First-principles data

The (01-15) surface of Ca2Pd3Cu (R-3m) was studied in r2SCAN+rVV10, where its work function φ equals 3.46 eV.
The (110) surface of TaNb8 (I4/mmm) was studied in r2SCAN, where its work function φ equals 4.58 eV.